crystal  symmetry  case  method  remark  result
3C-CSi  F-43m  interstitial Ar, atoms exchanged with reservoirs of the pure elements  rev-vdW-DF2 with HSE06 band edges  a lower state may be missing; not checked against measurements  energy of defect formation with the Fermi level at the gap centre 13.20 eV; favoured charge state with the Fermi energy at the middle of the band gap 2 e
1T-HfS2  P-3m1  interstitial Zn, with the pure elements as reservoirs  HSE06 hybrid DFT  a lower state may be missing; not checked against measurements  energy of defect formation with the Fermi level at the gap centre -0.77 eV; favoured charge state with the Fermi energy at the middle of the band gap 2 e; formation energy (charge +2, Fermi level at VBM) -2.60 eV